Relaxed structures from a DFT study of the gas-phase reaction Ru(tmm)(CO)2 + Si(OH)(CH3)(OSiH3)2 → RuH(OSi(CH3)(OSiH3)2)(tmm)(CO)2; second reactant: a molecular model of a silanol beside a methyl, surface modeled: a low-k organosilicate, tmm: trimethylenemethane

They can include metastable forms and fragments. Learned potentials proposed many of the starting structures.

A free molecule (7 C, 16 H, 5 O, 1 Ru and 3 Si atoms, triplet), relaxed in ωB97X-D3(BJ):
32
pbc="F F F"
Ru 0.287 0.638 -1.374
C -1.998 3.017 -1.927
H -1.579 3.986 -1.645
H -2.604 2.95 -2.834
C -1.755 1.854 -1.123
C -2.236 0.588 -1.546
H -2.223 -0.269 -0.869
H -2.774 0.508 -2.495
C -0.89 1.943 0.019
H -0.997 1.225 0.834
H -0.498 2.928 0.282
C 0.938 -3.477 -0.026
H 1.511 -3.355 -0.958
H -0.022 -3.955 -0.273
H 1.502 -4.153 0.634
Si 0.655 -1.845 0.802
O -0.228 -0.811 -0.053
O -0.132 -2.095 2.232
Si -1.54 -1.43 2.735
H -1.864 -1.994 4.069
H -1.43 0.049 2.864
H -2.656 -1.734 1.8
O 2.138 -1.215 1.151
Si 2.6 0.144 1.934
H 1.421 0.956 2.342
H 3.456 0.966 1.039
H 3.381 -0.211 3.146
C 1.824 -0.353 -1.903
O 2.799 -0.878 -2.168
C 0.668 1.915 -2.691
O 0.931 2.69 -3.492
H 1.315 1.419 -0.508

A free molecule (7 C, 16 H, 5 O, 1 Ru and 3 Si atoms, triplet), relaxed in ωB97X-D3(BJ):
32
pbc="F F F"
Ru -0.103 -1.127 -0.044
C 1.194 -1.876 -3.096
H 1.118 -2.956 -2.947
H 0.864 -1.458 -4.051
C 1.711 -1.031 -2.07
C 1.836 0.371 -2.29
H 2.169 1.025 -1.482
H 1.535 0.808 -3.246
C 2.161 -1.603 -0.846
H 2.714 -0.983 -0.138
H 2.279 -2.688 -0.776
C 0.633 3.427 1.166
H 1.475 3.437 1.875
H 1.02 3.688 0.169
H -0.084 4.202 1.475
Si -0.165 1.759 1.143
O 0.801 0.598 0.625
O -1.483 1.816 0.108
Si -1.91 0.654 -0.93
H -2.082 1.241 -2.285
H -0.722 -0.262 -1.438
H -3.146 -0.083 -0.6
O -0.789 1.488 2.641
Si -1.919 0.536 3.331
H -3.06 0.299 2.404
H -1.343 -0.782 3.71
H -2.423 1.204 4.557
C 0.557 -2.012 1.504
O 0.929 -2.516 2.452
C -0.936 -2.671 -0.699
O -1.467 -3.608 -1.089
H -1.364 -0.899 0.87
